{"compound": "Pu2VCl8", "space_group": "C2/m", "method": "r2SCAN+U+rVV10", "depth of the other spin channel's band edge below the valence band maximum [eV]": 2.04, "energy separation between the spin-up and spin-down conduction band minima [eV]": 1.70}